Calculations on Al on Si's site next to interstitial O in 4H-SiC (P63mc) (in its lowest form at each charge) with HSE06 (remark: not checked against measurements) yield a change in defect formation energy at -1.5% volumetric strain under hydrostatic deformation, charge state 0 of 286 meV, a change in defect formation energy at +1.5% volumetric strain under hydrostatic deformation, charge state 0 of -278 meV, an E_form(ε_biax = -2%) − E_form(ε_biax = 0), (001) plane, q = 0 of 535 meV, an E_form(ε_biax = +2%) − E_form(ε_biax = 0), (001) plane, q = 0 of -612 meV, a change in defect formation energy at -1% strain under uniaxial stress along [100] for charge state 0, most favorable orientation of 65 meV and a change in defect formation energy at +1% strain under uniaxial stress along [100] for charge state 0, most favorable orientation of -145 meV.